DFT results

According to r²SCAN+rVV10, VSbO3 (space group R-3) has an atomic volume of 15 Å³/atom.
At the r²SCAN level, Li4SiO4 (space group P-421c) shows an atomic volume of 9 Å³/atom.
According to r²SCAN, Mg(BrO3)2 (space group Fdd2) has an atomic volume of 14 Å³/atom.
According to r²SCAN, RbNaCu6S4 (rubidium sodium copper sulfide) (space group P-1) has an atomic volume of 18 Å³/atom.